Calculated properties

compound	symmetry	case	theory	remark	result
Mg diffusion along the coincidence interface of Cu(111) with Ta-terminated WC-type TaN(0001)	-	4:3 surface unit cells, twist angle 30°, in-plane strain in TaN of -0.6% and -0.6%	PBEsol	the same calculation in r2SCAN missed its lab check; an idealized interface	activation energy for diffusion along [-101] (including any defect formation energy) 1.34 eV; activation energy for diffusion along [1-21] (including any defect formation energy) 1.34 eV; activation energy in the easiest direction minus the bulk value -0.54 eV; activation enthalpy of s·δ·Dgb relative to volume diffusion, lowest-energy direction -0.57 eV
amorphous InGaZnO4 with 6.9 OH per nm²	-	band of the O-H stretch of weakly hydrogen-bonded OH bonded to Ga and In (one mode per cell) at the reacting site after the step O-H* + Si(OEt)4 → O-Si(OEt)3* + EtOH, 1.2 nm² cell	r2SCAN+rVV10	not checked against measurements; one small patch, and a learned potential made the glass; the product may have lower forms	surface-normal component of the infrared intensity per cell 24 km/mol
one In atom on free-standing pristine monolayer 1H-MoS2, at 4% biaxial tension	-	at the transition state for passing through	r2SCAN+rVV10	-	perpendicular distance from the mid-plane of the sheet 1.70 Å; q_Bader(In) 0.91 e; site-projected moment of In (Hirshfeld scheme) 0.01 μ_B; net magnetic moment (spin) 1 μ_B; minimum In–S distance 2.31 Å; minimum In–Mo distance 2.58 Å
anatase TiO2	I41/amd	Cr on Ti's site, charge -1, spin 3/2, about D2d symmetry, nucleus: Ti with 6 O at 1.90 to 2.01 Å, 3.01 Å from the atom with the most spin, mean of 4 alike	HSE06	not checked against measurements	nuclear quadrupole coupling constant CQ of ⁴⁷Ti -6.57 MHz; asymmetry parameter of the electric-field-gradient (EFG) tensor 0.48
wurtzite ZnO	P6_3mc	Ag–vacancy defect pair (AgZn–VZn), ground-state structure at each charge state q	HSE06	not checked against measurements	shift of the defect formation energy on -1.5% hydrostatic volume change, q = -2, Fermi level pinned at the valence band maximum 78 meV; shift of the defect formation energy on +1.5% hydrostatic volume change, q = -2, Fermi level pinned at the valence band maximum -100 meV; change in defect formation energy at -2% biaxial strain in the (001) plane for charge state -2, with the Fermi level at the VBM 80 meV; change in defect formation energy at +2% biaxial strain in the (001) plane for charge state -2, with the Fermi level at the VBM -209 meV; formation enthalpy change of the defect in charge state -2 with uniaxial loading along [100] to -1% strain, preferred orientation, Fermi energy at the valence-band edge -19 meV; formation enthalpy change of the defect in charge state -2 with uniaxial loading along [100] to +1% strain, preferred orientation, Fermi energy at the valence-band edge -62 meV
the gas-phase ligand exchange SiHF3 + SiH4 → SiH2F2 + SiH3F	-	-	CCSD(T)//ωB97X-D3(BJ)	not checked against measurements	ΔH‡ (298 K, singlet path, vs. separated reactants) 187.8 kJ/mol
sinoite (Si2N2O)	-	Si-site vanadium, charge 0, spin 1/2, about C1 symmetry, nucleus: Si with 1 O at 1.62 Å and 3 N at 1.71 to 1.73 Å, 2.97 Å from the atom with the most spin	PBEsol on HSE06 geometries	-	spin density integrated over the atom's Voronoi cell 0.005 electrons
atomic Al adsorbed on Al-terminated RuAl(100) precovered with 14.9 Al per nm²	-	1.61 nm² cell	RPBE//rev-vdW-DF2	the same calculation in rev-vdW-DF2 missed its lab check on clean surfaces; the layer is metastable	formation energy referenced to solid Al 0.02 eV
non-crystalline In–Ga–Zn oxide with [In]:[Ga]:[Zn] = 2:3:1	-	O atom (bonded to 3 Ga at 1.85 to 1.91 Å), defect-free quenched configuration #5	r²SCAN	such values missed their lab check; a learned potential made the glass	¹⁷O quadrupolar coupling constant C_Q 4.86 MHz; EFG tensor asymmetry 0.54
transition state of the gas-phase protolysis TaH3Cp2 + PH3 → TaH2(PH2)Cp2 + H2	-	singlet PES	ωB97X-D3(BJ)	-	magnitude of the imaginary vibrational frequency 429 cm⁻¹; d(Ta–H) of the additional bond between the reactants 1.93 Å; Mayer bond order of the additional Ta–H bond between the two reactants 0.28; overall charge on the first reactant's atoms by Hirshfeld (stockholder) partitioning 0.14 e
interstitial H near the interface of pseudomorphic Ge on Si(001)	-	0.0 Å into the Si from interface 1, bonded to 1 Ge + 1 Si at charge +1, bonded to 1 Si at charge -1	HSE06	one site in one model; a metastable level; this method missed its lab check	vertical charge transition level above the Ge VBM (charge +1 → 0) 0.16 eV; relaxation energy after the vertical transition from charge +1 to 0 0.03 eV; vertical charge transition level above the Ge VBM (charge 0 → +1) 0.09 eV; relaxation energy after the vertical transition from charge 0 to +1 0.04 eV; total mass-weighted displacement, +1/0 0.9 amu^½ Å
layered hexagonal ZnO, held flat, with Si substituted on 4.17% of cation sites and 4.17% of cation sites left vacant for charge compensation	-	σ = 0, single SQS configuration, Zn44Si2O48	HSE06 on r2SCAN+rVV10 geometries	not checked against measurements	energy difference from the wurtzite phase, E − E_wurtzite 119.5 meV per formula unit
missing silicon atom with 2 added H near the interface of amorphous SiO2 on amorphous InGaZnO4	-	distance from interface 1 into the amorphous SiO2: 1.8 Å	HSE06	one site in one model; includes a wider rearrangement of the stack; not checked against measurements	ΔE of the passivation reaction with H2 molecules as reference, EF = midgap of a-InGaZnO4 (ΔE < 0 exothermic) -4.58 eV
a free-standing (010) film of 8 cation layers cut from non-polar orthorhombic (Pbcn) ZrO2	-	indexed on a 5.0 × 5.6 × 5.2 Å cell, bare	one-shot HSE06 on r2SCAN+rVV10 orbitals and geometries	this method missed its lab check; the Pbcn crystal isn't quite a minimum; it may have no barrier to the lower form; only metastable; the k-mesh can miss a band edge	E_vac − E_VBM(bulk) averaged over both surfaces 5.91 eV
wurtzite GaN	P63mc	As on N's site next to Fe on Ga's site, charge +1, spin 2, about C3v symmetry, nucleus: As with 1 Fe at 2.30 Å and 3 Ga at 2.32 Å, part of the defect, 2.3 Å from the atom with the most spin	DD-PBE0 on HSE06 geometries	may be spin-contaminated	⁷⁵As nuclear quadrupole coupling constant 251 MHz; spin density integrated over the atom's Voronoi cell -0.178 electrons
Ba3Hf2O7 (Ruddlesden-Popper)	-	(001) film at -2% biaxial strain, space group Ccce, the ideal Ruddlesden-Popper cell's axes a ≤ b	PBEsol	not checked against measurements	unit-cell edge length a 4.073 Å; cell parameter along the b axis 4.073 Å; cell length c 21.984 Å; volume per formula unit 182.37 Å3; average bond angle at the anions bridging octahedra 171.5 °
hexagonal MoC	P-6m2	vacancy-assisted Ga migration, occupying the C lattice site, associated with a missing C atom	r²SCAN	-	net Bader charge of the Ga atom in the transition state -0.25 e; Ga magnetic moment at the saddle point 0 μ_B; relaxation volume at the saddle point 12.9 Å3; closest Ga-Mo contact in the saddle-point configuration 2.32 Å; closest Ga-C contact in the saddle-point configuration 2.84 Å
cubic Y2O3	-	F–vacancy defect pair (FO–VY), charge -1, spin 1/2, on the Y site with 6 O at a mean 2.28 Å, about C1 symmetry, nucleus: O with 4 Y at 2.27 to 2.37 Å, 2.76 Å from the atom with the most spin	r2SCAN on HSE06 geometries	this charge is never the stable one; in a test radical the isotropic part was over 25% off the all-electron value	¹⁷O hyperfine coupling (Axx + Ayy + Azz)/3 -9.39 MHz; electron–nuclear dipolar coupling constant T for ¹⁷O (A∥ = A_iso + 2T) -10.5 MHz
surface reaction RhCl(CO)2* → RhCl(CO)* + CO* on the (011) face of MnP-type RhSi (lattice axes ordered b < a < c) with Si termination and 12.6 preadsorbed Si per nm²	-	cell cross-section 1.58 nm^2	r2SCAN+rVV10//rev-vdW-DF2	the same calculation in rev-vdW-DF2 missed its lab check on clean surfaces' barriers; the surface itself rearranges; an adsorbed state may be short-lived; it may split as it lands; the search may have missed a lower arrangement of the layer; only an estimate, as no saddle converged	forward barrier Ea,fwd, referenced to the adsorbed reactant 1.30 eV
non-crystalline In–Ga–Zn oxide with [In]:[Ga]:[Zn] = 5:1:6	-	O atom (bonded to 2 In and 2 Zn; 3.89 Å from the defect) at an O vacancy with one H 3.3 Å away (charge -1; as H on metal; the missing O was bonded to 2 In and 2 Zn; the metals nearest to the vacant site are In at 1.6 Å, Zn at 1.8 Å, Zn at 2.0 Å, Zn at 2.3 Å and Zn at 3.6 Å)	r²SCAN	such values missed their lab check; a learned potential made the glass; it may ionize in a larger cell; metals trap two of the electrons, and in HSE06 such forms are almost never as stable as charge +1	¹⁷O quadrupolar coupling constant C_Q -2.05 MHz; EFG tensor asymmetry 0.46
Si dangling bond back-bonded to three C atoms near the SiO2/4H-SiC(11-20) interface	-	0.8 Å into the 4H-SiC from interface 1, total charge 0, reaction: Si-H + HF → Si-F + H2	RPBE	one path at one site in one model; not checked against measurements	Ea (forward) 1.87 eV; reverse barrier 1.22 eV; energy difference between final and initial states, E_f − Ei 0.65 eV
TiSi	Pnma	La migration by the vacancy mechanism, on Si's site, paired with a vacancy of Si, axes b < c < a	r²SCAN	-	net Bader charge of the La atom in the transition state 0.60 e; La magnetic moment at the saddle point 0 μ_B; relaxation volume at the saddle point 18.6 Å3; closest La-Ti contact in the saddle-point configuration 2.38 Å
diamond cubic Si	Fd-3m	Cu interstitial (Cu_i), charge 0, spin 1/2, about Td symmetry, nucleus: Si with 4 Si at 2.36 Å, 7.09 Å from the atom with the most spin, mean of 12 alike	HSE06	probably depends on the cell's size	spin density integrated over the atom's Voronoi cell 0.004 electrons
thermal ALD of CuAl on Al/Cu-terminated η2-CuAl(001) (axes b < c < a) from [CuCl]3, then AlI3, then H2	-	doses: 10 Pa for 2 s then 100 Pa for 10 s then 100 Pa for 10 s, with 5 s purges	a mean-field microkinetic model on RPBE//rev-vdW-DF2 (worse than guessing on published processes)	this model missed its lab check; growth may be false or begin too cold, as the functionals may put it too far downhill; growth from the precursor alone may be false; saturation is unsure, as dense layers rebuild the surface; self-limited growth, off the film's composition	net number of Al atoms deposited per unit area per cycle at 100 °C 0.00 atoms/nm²; net number of Cu atoms deposited per unit area per cycle at 100 °C 4.0 atoms/nm²; net number of Al atoms deposited per unit area per cycle at 200 °C 0.00 atoms/nm²; net number of Cu atoms deposited per unit area per cycle at 200 °C 3.3 atoms/nm²; net number of Al atoms deposited per unit area per cycle at 300 °C 0.00 atoms/nm²; net number of Cu atoms deposited per unit area per cycle at 300 °C 2.8 atoms/nm²